[DFT (PBEsol)] lithium uranate in C2/m, #12, temperature: 300: lattice thermal conductivity in its best direction at 300 K by the Boltzmann equation in PBEsol = 20.86 W/(m K), lattice thermal conductivity in PBEsol at 300 K in the worst direction = 5.53 W/(m K), ratio of the lattice thermal conductivity in PBEsol at 300 K in the best direction to that in the worst = 3.8, mean lattice thermal conductivity with one isotope of each element at 300 K by the Boltzmann equation in PBEsol = 11.53 W/(m K), mean width of the phonons, as a share of their frequency, at 300 K by the Boltzmann equation in PBEsol = 2.5 %, share of the lattice thermal conductivity that is tunnelling between modes at 300 K by the Boltzmann equation in PBEsol = 3 %
[DFT (PBEsol)] SrTh2N2F4 in I4/mmm, #139, temperature: 300: lattice thermal conductivity in its best direction at 300 K by the Boltzmann equation in PBEsol = 7.94 W/(m K), lattice thermal conductivity in its worst direction at 300 K by the Boltzmann equation in PBEsol = 2.41 W/(m K), ratio of the best direction's lattice thermal conductivity to the worst's at 300 K by the Boltzmann equation in PBEsol = 3.30, mean lattice thermal conductivity with one isotope of each element at 300 K by the Boltzmann equation in PBEsol = 6.10 W/(m K), mean width of the phonons, as a share of their frequency, at 300 K by the Boltzmann equation in PBEsol = 3.1 %, share of the lattice thermal conductivity that is tunnelling between modes at 300 K by the Boltzmann equation in PBEsol = 6 %
[DFT (PBEsol)] Li2MgPdO3 in Pmmn, #59, temperature: 300: lattice thermal conductivity in its best direction at 300 K by the Boltzmann equation in PBEsol = 24.85 W/(m K), mean lattice thermal conductivity with one isotope of each element at 300 K by the Boltzmann equation in PBEsol = 13.14 W/(m K), share of the heat-carrying phonons' scattering that is by four-phonon collisions at 300 K by the Boltzmann equation in PBEsol = 9 %, free path beyond which half of the heat is carried at 300 K by the Boltzmann equation in PBEsol = 22.9 nm
[DFT (PBEsol)] RaTiN2 in P4/nmm, #129, temperature: 300: lattice thermal conductivity in its best direction at 300 K by the Boltzmann equation in PBEsol = 8.67 W/(m K), lattice thermal conductivity in its worst direction at 300 K by the Boltzmann equation in PBEsol = 4.24 W/(m K), ratio of the best direction's lattice thermal conductivity to the worst's at 300 K by the Boltzmann equation in PBEsol = 2.05, mean lattice thermal conductivity with one isotope of each element at 300 K by the Boltzmann equation in PBEsol = 7.22 W/(m K), mean width of the phonons, as a share of their frequency, at 300 K by the Boltzmann equation in PBEsol = 2.1 %, share of the lattice thermal conductivity that is tunnelling between modes at 300 K by the Boltzmann equation in PBEsol = 2 %